Simulation summary

HSE06 hybrid DFT gives LiPbNdIrO6 (Pc) (remark: 4f levels left out) a theoretical band-gap energy of 0.91 eV. r2SCAN meta-GGA predicts that anhydrite (anhydrous calcium sulfate) has a theoretical band-gap energy of 6.92 eV. r2SCAN meta-GGA gives Al₄GeC₂ (P6₃/mmc) a theoretical band-gap energy of 0.00 eV. r2SCAN+rVV10 gives Na₃LiCd₂Bi₂O (Immm) a theoretical band-gap energy of 0.00 eV.